| Formula | Space group | Case | Theory | Result |
|---|---|---|---|---|
| fluorite-type CoSi2 | Fm-3m, no. 225 | Se at infinite dilution | DFT-r2SCAN | selenium heat of solution 1.11 eV; selenium solution energy E_sol at saturation 1.76 eV; lattice volume change per dissolved selenium atom 4.4 Å^3 |
| Nb2C | P-3m1 | dilute Se solute | DFT-r2SCAN | selenium heat of solution 1.32 eV; selenium solution energy E_sol at saturation 3.18 eV; lattice volume change per dissolved selenium atom 12.4 Å^3; binding energy between a vacancy and a solute Se atom 0.36 eV |